Ti2ZrMoS8 [C2/m] by PET-OMat-S (machine-learned potential) (remark: doubtful: it includes the strain energy of another functional's geometry) → formation energy per atom -1.14 eV/atom
Y₄RuIr₂ (0001) [R3̄m], 15.5 Å film by PET-OMAD-S (machine-learned potential) → γ_surf 0.86 J/m^2
Fe2Ge [I4/mmm], (110) surface, 10.8 Å film by PBEsol+DMFT → largest local d moment surviving at long times in the paramagnet 2.047 Bohr magnetons, max. d-shell μ_inst 2.485 Bohr magnetons
Ti5MoRu4 [P4/mmm], (101) surface, 12.0 Å film by MACE-MPA-0 (machine-learned potential) → γ_surf 2.86 J/m^2
Rb₂AgRhCl₆, (101̄0)-oriented film, about 12 Å thick (on the ordered crystal's own axes), with Cs for the outermost Rb by HISS → calculated smallest direct gap 3.771 eV
diantimony tritelluride [P3̄m1], two-dimensional crystal, 3 layers by r²SCAN+D3(BJ) → energy of cleavage 0.31 J/m^2
alpha-ZrNCl [Pmmn], sheet, 1 layer by HSE06+D3(BJ) → effective mass of electrons 0.36 m₀
Nb₂S₉ [P1̄], Te-on-S substitution (site 5 of 9), 2.78% Te by r²SCAN+D3(BJ) → unit-cell parameter a 7.841 Å, lattice constant b 7.989 Å, lattice parameter c 8.110 Å, average distance from the dopant site to its nearest neighbor 2.609 Å, volume change per atom 2.164 %
La₆ZrO₁₂ [R3̄], neutral native La interstitial, 38-atom cell, from the pure elements by r²SCAN → ΔEf -8.41 eV
ZrPd₂O₆ [P3̄1m], Ir-on-Pd substitution, 1 in 6 by LDA (remark: doubtful: it includes the strain energy of another functional's geometry) → ΔE_sub -0.46 eV
ordered Ta₀.₅Nb₀.₅Pt₃ [Pmm2] by PBEsol → atomic volume 15.4 Å³ per atom
HfTiBi (010) [Pnma], 7.6 Å film by r²SCAN → electronic density of states near the Fermi level (within about 0.2 eV) 1.143 states/eV per atom
SrSn₂Se₃ [Pmc2₁] by PBEsol (remark: without LO-TO splitting) → ω_max(Γ) 179 cm⁻¹
TaWN (101̄0) [P31m], 4.5 Å film by r²SCAN → work function Φ 3.93 eV
HfZr₂NbN₄ (110) [P4/mmm], 9.0 Å film by HSE06 (remark: doubtful: it includes the strain energy of another functional's geometry) → γ_surf 1.42 J/m^2
SrGa₂Si₂ (112̄0) [P3̄m1], 4.2 Å film by HSE06 → calculated E_gap 0.94 eV